Calculated properties

r²SCAN predicts that BaSrIrO4 (space group Cmcm, orthorhombic) (remark: doubtful: the cells may be in different spin or electronic states, so their differences needn't come from the stated change) has a density of states within about 0.4 eV of the Fermi level of 0.448 states/eV per atom. MS0 predicts that Sn3Hg3Se2Te4 (space group C2/m, monoclinic) (C2/m order with 50% unlike pairs) has a density of states within about 0.4 eV of the Fermi level of 0.380 states/eV per atom. PBEsol+SOC gives triuranium octoxide (space group Cmmm, orthorhombic) (+2.25% biaxial strain in the (010) plane) (remark: doubtful) a density of states within about 0.4 eV of the Fermi level of 0.964 states/eV per atom, a largest spin moment on one atom of 0.468 μB and a largest orbital moment on one atom, in size of 0.734 μB. PBEsol gives Pd3Ni13 (space group P-6m2, hexagonal) (at 2.5 GPa) a density of states within about 0.4 eV of the Fermi level of 1.561 states/eV per atom, a spin polarisation near the Fermi level of -62.88 % and a largest spin moment on one atom of 0.711 μB. TM predicts that V3IrGaTe8 (space group R3m) has a density of states within about 0.4 eV of the Fermi level of 0.477 states/eV per atom, a spin polarisation near the Fermi level of -34.50 % and a largest spin moment on one atom of 0.558 μB. r²SCAN+rVV10 gives Nb3WTe2S2Se4 (space group Pm, monoclinic) a density of states within about 0.4 eV of the Fermi level of 0.593 states/eV per atom. LDA predicts that BiNi8CuSn2 (space group P3m1, trigonal) has a density of states within about 0.4 eV of the Fermi level of 0.807 states/eV per atom. SCAN+rVV10 predicts that MnOs6Al5 (space group Cmmm, orthorhombic) (on the lattice of MnFe6Al5) has a density of states within about 0.4 eV of the Fermi level of 0.432 states/eV per atom, a spin polarisation near the Fermi level of 1.15 % and a largest spin moment on one atom of 2.123 μB. PBEsol predicts that Y3ZnGa2 (space group I4/mmm, tetragonal) (-1.5% biaxial strain in the (001) plane) has a density of states within about 0.4 eV of the Fermi level of 0.591 states/eV per atom, an energy relative to the unstrained cell of 3.176 meV/atom and a mean in-plane stress, positive in tension of -1.345 GPa. r²SCAN gives V2Ti3Si4 (space group P21/c, monoclinic) (+1.5% biaxial strain in the (001) plane) a density of states within about 0.4 eV of the Fermi level of 0.507 states/eV per atom, an energy relative to the unstrained cell of 7.061 meV/atom and a mean in-plane stress, positive in tension of 5.193 GPa. r²SCAN predicts that Ti3IrCo2 (space group P-3m1) (+3% uniaxial strain along [1-100], other dimensions held) has a density of states within about 0.4 eV of the Fermi level of 0.582 states/eV per atom, a spin polarisation near the Fermi level of 58.27 % and a largest spin moment on one atom of 1.570 μB. vdW-DF-cx predicts that Co2AgS4 (space group Fd-3m, cubic) (at 2.5 GPa) has a density of states within about 0.4 eV of the Fermi level of 0.527 states/eV per atom.